* Ba<sub>4</sub>Bi<sub>2</sub>S in I4/mmm, no. 139: r2SCAN+SOC ΔH<sub>f</sub> -1.44 eV per atom
* SnSb<sub>2</sub>Te<sub>4</sub> in R-3m, no. 166, Se atom occupying a Te lattice site (3-fold site), sublattice concentration 1/16: HSE06 (remark: doubtful: it includes the strain energy of another functional's geometry) substitutional energy -0.06 eV
* La<sub>2</sub>Rh<sub>4</sub>GaAs<sub>3</sub> in C222, no. 21, Pt atom occupying a Rh lattice site (site 2 of 3), sublattice concentration 1/12: r2SCAN+SOC electronic density of states near the Fermi level (within about 0.4 eV) 0.632 states/eV per atom
* Cd5ZnS2Se4 in Cm, As substituting for Se (site 3 of 4), 1 in 12: PET-OMat-S (machine-learned potential) substitutional energy 1.66 eV